Calculations on Sc4HfSiO4(AsO4)4 (space group Imma) with DFT-r2SCAN yield a shear modulus of 83 GPa and an E of 216 GPa.
With DFT-r2SCAN, we obtain for Ba4La3Ge13 (space group Cmcm) a cell volume per atom of 26.7 Å3/atom.
Calculations on Li4MgN2 (space group P63mc) with DFT-HSE06 yield a computed VBM–CBM gap of 3.49 eV.
Calculations on MoO3 (space group P63cm) with DFT-HSE06 yield a computed VBM–CBM gap of 3.29 eV. When MoO3 (Pnma) is measured, the band gap is 2.9 eV (crystalline).
With r²SCAN+rVV10, we obtain for LaB9 (space group P-3m1) a cell volume per atom of 10.7 Å3/atom.
With DFT-r2SCAN, we obtain for BaNi7Sn12 (space group Im-3) a K_0 of 79 GPa.
With DFT-HSE06, we obtain for BaCu7HgIn7O16 (space group C2/m) a calculated density of 6.57 g/cc.
With r²SCANh, we obtain for AuTi15O32 (space group C2/m) a cell volume per atom of 10.4 Å3/atom.
Calculations on Ir6In2B3Sb (space group P-62m) with DFT-r2SCAN yield a magnetic moment of 0.00 μB per atom.
With HSE06+D3, we obtain for NaCuCdGeS4 (space group I-4) a computed min. direct gap of 2.22 eV, a computed band gap with SOC of 2.21 eV, a calculated density of 3.88 g/cc and an E_compound − E_competing phases of 50 meV per atom.
Calculations on the (11-23) face of manganese monogermanide (space group P63/mmc) with DFT-r2SCAN yield a surface energy of 1.26 J m-2.
With DFT-r2SCAN, we obtain for the (011) surface of Cu7Se4 (space group Pnma) a surface energy of 0.19 J m-2.